Task: estimate the r²SCAN on r²SCAN+rVV10 geometries result for a surface O atom (bonded to 3 Hf, and to Cl of the adsorbate; 2.5 Å below the adsorbate-free surface's top heavy atom) beside intact adsorbed ClF3 on amorphous HfO2 surface at a coverage of 6.7 OH per nm² (coverage 0.84 × 10¹⁴ cm⁻²) (remark: one small patch, and a learned potential made the glass; at best metastable, as a reacted form is lower).
Answer: Bader charge of O (ground state) -1.13 e and Bader charge of O (with the core hole, counting its charge) -0.74 e

Task: estimate the r²SCAN on r²SCAN+rVV10 geometries result for an O atom (in Cl3H3HfO4Ta; bonded to Ta and Hf; accepting an H bond from O) of the adsorbed product of the step Ta-O-H* + HfCl4 → Ta-O-HfCl3* + HCl (earlier: TaCl5 binds at O-H and loses Cl as HCl, then H2O replaces the grafted group's Cl with OH, releasing HCl (four times)) on α-cristobalite SiO2(101) with 4.9 single silanols per nm² (coverage 0.61 per nm²) (remark: the product may have lower forms).
Answer: Bader charge of O (ground state) -1.18 e, Bader charge of O (with the core hole, counting its charge) -0.72 e and adsorbate's gain of Bader electrons with the core hole (which overstates the charge transfer) 0.16

Task: estimate the DFT-r2SCAN result for interstitial O in bixbyite In2O3 (space group Ia-3) (charge 0, atom: O with 1 O at 1.50 Å and 3 In at 2.13 to 2.23 Å, bonded to the defect's own O).
Answer: Bader charge of O (ground state) -0.74 e and change in the Bader charge of O (from the perfect crystal) 0.55 e

Task: estimate the DFT-r2SCAN result for a single O atom inserted into amorphous Ti35Al15N50 (in one cell, at the highest saddle of the easiest endless path, with nearby atoms Ti 1.86, Ti 1.95, N 2.51 Å away) (remark: a learned potential made the glass).
Answer: Bader charge of O -1.21 e, rough partial volume of O 8.5 Å³ and largest displacement of a host atom (one of N) 0.96 Å

Q: What does r²SCAN on r²SCAN+rVV10 geometries give for a surface O atom (bonded to Ru, and to C of the adsorbate; 1.0 Å above the adsorbate-free surface's top heavy atom) beside reacted hexafluorobutadiene (split into F (on Ru) and C4F5 (on O and Ru)) on Ru(0001), with a quarter layer of O in hcp hollows (2×2) (coverage 0.99 per nm²) (remark: other products may be lower)?
A: The Bader charge of O (ground state) is -1.16 e and the Bader charge of O (with the core hole, counting its charge) is -0.73 e.

Q: What does r²SCAN on r²SCAN+rVV10 geometries give for a surface O atom (bonded to Ga, and to C of the adsorbate; 0.2 Å above the adsorbate-free surface's top heavy atom) beside intact adsorbed CO on bare amorphous InGaZnO4 (coverage 0.86 per nm²) (remark: one small patch, and a learned potential made the glass; a bond of the surface opens)?
A: The Bader charge of O (ground state) is -1.18 e and the Bader charge of O (with the core hole, counting its charge) is -0.70 e.

Task: estimate the DFT-r2SCAN result for interstitial H neighboring O replacing N in wurtzite AlN (space group P6_3mc) (charge 0, atom: O with 4 Al at 1.86 to 2.02 Å, part of the defect).
Answer: Bader charge of O (ground state) -1.73 e

Q: What does DFT-r2SCAN give for Sb replacing Ge in rutile GeO2 (charge +1, atom: O with 2 Ge at 1.89 Å and 1 Sb at 1.96 Å, 2.0 Å from the defect)?
A: The Bader charge of O (ground state) is -1.29 e and the change in the Bader charge of O (from the perfect crystal) is 0.00 e.

Task: estimate the r²SCAN on r²SCAN+rVV10 geometries result for an O atom (bonded to C, and to W of the surface) of intact adsorbed tricarbonyl(2,3-dimethylbutadiene)ruthenium on clean W(110) surface (coverage 0.88 × 10¹⁴ cm⁻²) (remark: at best metastable, as a reacted form is lower).
Answer: Bader charge of O (ground state) -1.16 e, Bader charge of O (with the core hole, counting its charge) -0.77 e and adsorbate's gain of Bader electrons with the core hole (which overstates the charge transfer) 0.84

Q: What does DFT-r2SCAN give for La replacing Zr in monoclinic ZrO2 (space group P2_1/c) (charge state -1)?
A: The Bader charge of O (one atom 2.2 Å from the defect's centre) is -1.30 e, the Bader charge of O (one atom 2.3 Å from the defect's centre, the lower in value of 2 sorts there) is -1.35 e, the Bader charge of O (one atom 2.3 Å from the defect's centre, the higher in value of 2 sorts there) is -1.29 e, the Bader charge of O (mean over 3 atoms 2.4 Å from the defect's centre, the lower in value of 2 sorts there) is -1.35 e, the Bader charge of O (one atom 2.4 Å from the defect's centre, the higher in value of 2 sorts there) is -1.29 e and the Bader charge of Zr (one atom 3.4 Å from the defect's centre) is 2.64 e.

Q: What does DFT-r2SCAN give for Si on Al's site next to Si on Al's site in alpha-Al2O3 (space group R-3c) (charge -2) (remark: leaves out electrons in basins with no nucleus)?
A: The Bader charge of O (mean over 3 atoms 1.8 Å from the defect's centre) is -1.66 e, the Bader charge of O (mean over 3 atoms 2.4 Å from the defect's centre) is -1.69 e, the Bader charge of Al (one atom 3.2 Å from the defect's centre) is 2.51 e, the Bader charge of O (mean over 3 atoms 3.4 Å from the defect's centre) is -1.64 e, the Bader charge of O (mean over 3 atoms 4.2 Å from the defect's centre) is -1.69 e and the Bader charge of Al (one atom 4.2 Å from the defect's centre) is 2.47 e.

Task: estimate the r²SCAN on r²SCAN+rVV10 geometries result for an O atom (bonded to C, and to Ir of the surface) of intact adsorbed CoCp(CO)2 on clean Ir(111) surface (coverage 0.98 × 10¹⁴ cm⁻²) (remark: partly dissociated, with a bond stretched by over 18%; at best metastable, as a reacted form is lower).
Answer: Bader charge of O (ground state) -1.10 e, Bader charge of O (with the core hole, counting its charge) -0.75 e and adsorbate's gain of Bader electrons with the core hole (which overstates the charge transfer) 0.85

Q: What does DFT-r2SCAN give for interstitial H neighboring N replacing O in beta-Ga2O3 (space group C2/m) (charge 0, on the O site with 3 Ga at 1.84 to 1.94 Å, atom: O with 3 Ga at 1.86 to 1.98 Å, 1.7 Å from the defect)?
A: The Bader charge of O (ground state) is -1.30 e and the change in the Bader charge of O (from the perfect crystal) is 0.00 e.

Q: What does DFT-r2SCAN give for an O atom (bonded to 2 Si at 1.64 to 1.66 Å with an angle of 134°; 5.3 Å into the amorphous SiO2 from the electrode's outer plane) in a stack of amorphous SiO2 between TaN(001) electrodes with 4.0 more O per nm² (remark: one small model of the interface)?
A: The Bader charge of O (ground state) is -1.67 e and the gain of electrons on the atom with a core hole (in the bands within about 1 eV of the Fermi level) is 0.00.

Task: estimate the r²SCAN on r²SCAN+rVV10 geometries result for a surface O atom (bonded to Zn, and to Hf of the adsorbate; 0.6 Å above the adsorbate-free surface's top heavy atom) beside the adsorbed product of the step O-H* + HfCl4 → O-HfCl3* + HCl on hydroxylated wurtzite ZnO(0001), with 5.6 bridging OH per nm² (coverage 0.92 per nm²) (remark: the slab has an unscreened polarization field; the product may have lower forms).
Answer: Bader charge of O (ground state) -1.18 e and Bader charge of O (with the core hole, counting its charge) -0.72 e

Task: estimate the r²SCAN on r²SCAN+rVV10 geometries result for an O atom (bonded to H and C) of gaseous tert-butanol (tBuOH) (one molecule in free space).
Answer: Bader charge of O (ground state) -1.18 e and Bader charge of O (with the core hole, counting its charge) -0.70 e

Task: estimate the DFT-r2SCAN result for S on O's site in rutile SnO2 (space group P42/mnm) (charge 0).
Answer: Bader charge of O (mean over 2 atoms 4.3 Å from the defect's centre) -1.28 e and Bader charge of O (mean over 2 atoms 5.2 Å from the defect's centre) -1.29 e

Q: What does r²SCAN on r²SCAN+rVV10 geometries give for an O atom (bonded to Mo, and to Mo of the surface) of intact adsorbed MoO2Cl2 on clean Mo(110) surface (coverage 0.89 × 10¹⁴ cm⁻²) (remark: partly dissociated, with a bond stretched by over 18%; at best metastable, as a reacted form is lower)?
A: The Bader charge of O (ground state) is -1.02 e, the Bader charge of O (with the core hole, counting its charge) is -0.72 e and the adsorbate's gain of Bader electrons with the core hole (which overstates the charge transfer) is 0.82.

Q: What does DFT-r2SCAN give for an O atom (bonded to 2 Ti at 1.80 to 2.65 Å and 1 Hf at 1.96 Å; bonded to the added Ti; 1.8 Å into the monoclinic HfO2(010) from the electrode's outer plane) at Ti on Hf's site (3.2 Å into the monoclinic HfO2(010) from the electrode's outer plane) in a stack of monoclinic HfO2(010) slab contacted on both sides by TiN(001), with a surplus of 3.7 O atoms nm⁻² (remark: one small model of the interface)?
A: The Bader charge of O (ground state) is -1.21 e and the gain of electrons on the atom with a core hole (in the bands within about 1 eV of the Fermi level) is 0.00.

Task: estimate the DFT-r2SCAN result for interstitial H neighboring Al replacing Zr in ZrHfO4 (space group Pc) (polar orthorhombic, layer-by-layer Hf/Zr ordering on (001), defect charge -2).
Answer: Bader charge of O (one atom 1.4 Å from the defect's centre) -1.41 e, Bader charge of O (one atom 1.7 Å from the defect's centre) -1.43 e, Bader charge of O (one atom 2.3 Å from the defect's centre) -1.28 e, Bader charge of O (one atom 2.4 Å from the defect's centre) -1.29 e, Bader charge of Zr (one atom 2.5 Å from the defect's centre) 2.62 e and Bader charge of Hf (one atom 2.6 Å from the defect's centre) 2.58 e

Task: estimate the r²SCAN on r²SCAN+rVV10 geometries result for an O atom (in Cl3MoO; bonded to Mo, and to Cu of the surface) of reacted MoOCl4 (split into Cl3MoO (on Cu) and Cl (on Cu)) on bare Cu(111) (coverage 1.14 per nm²) (remark: other products may be lower).
Answer: Bader charge of O (ground state) -0.83 e, Bader charge of O (with the core hole, counting its charge) -0.61 e and adsorbate's gain of Bader electrons with the core hole (which overstates the charge transfer) 0.89

Task: estimate the DFT-r2SCAN result for one O atom captured by the Cu monovacancy in Al2Cu (space group I4/mcm) (O adjacent to 4 Al).
Answer: Bader charge of O -1.84 e and Bader volume of O 13.6 Å³

Q: What does DFT-r2SCAN give for one O atom captured by the Al monovacancy in AlRh (space group Pm-3m) (O coordination: 4 Al + 1 Rh, one Rh atom shifted from Rh site to Al site)?
A: The Bader charge of O is -1.65 e and the Bader volume of O is 11.3 Å³.

Q: What does DFT-r2SCAN give for an O atom (bonded to 2 Al at 1.70 to 1.80 Å and 1 Mo at 2.37 Å; 2.4 Å into the amorphous Al2O3 from the electrode's outer plane) in a stack of amorphous Al2O3 between Mo(110) electrodes (remark: one small model of the interface; the stack has a lower, rebuilt form)?
A: The Bader charge of O (ground state) is -1.64 e and the gain of electrons on the atom with a core hole (in the bands within about 1 eV of the Fermi level) is -0.02.